BiSb3Te6 (space group C2/m); perturbation theory (r2SCAN); ε_∞ (AMSET input) 32.5
CdGaSSb (space group Pmn21, orthorhombic), temperature: 900, bands: hse06, carriers: electrons, doping: 19; perturbation theory (r2SCAN); ε_∞ (AMSET input) 9.1